{"compound": "KSrCoH6", "space_group": "F-43m", "method": "r2SCAN", "formation enthalpy [eV atom⁻¹]": -0.47}
{"compound": "Y2Rh2Sb", "space_group": "Immm", "method": "r2SCAN", "formation enthalpy [eV atom⁻¹]": -0.98}